We ran r2SCAN on Cu3Au-type PtCu3 and found that its V/N is 12.5 Å³/atom.
When Ba6SbP5 (P31m) is calculated with HSE06, the V/N is 34.9 Å³/atom.
We ran r2SCAN on W5Co2Ni5 (C2/m) and found that its V/N is 12.6 Å³/atom.
We ran r2SCAN on Cd5Hg2S6Se (R3m) and found that its V/N is 26.1 Å³/atom.
We ran PBEsol on ordered Mg0.5Zn0.5HfPt2 (R-3m) (-1.2% axial strain in the [0001] direction) and found that its V/N is 16.3 Å³/atom.
We ran SevenNet-l3i5 (machine-learned potential) on BaOsF6 (R-3m) (P = 2.5 GPa) and found that its V/N is 14.9 Å³/atom.
When HgSbTe2 (Amm2) is calculated with PBEsol, the V/N is 28.8 Å³/atom.
We ran MACE-MPA-0 (machine-learned potential) on LiOsBr6 (R-3m) (at 1 GPa) and found that its V/N is 32.7 Å³/atom.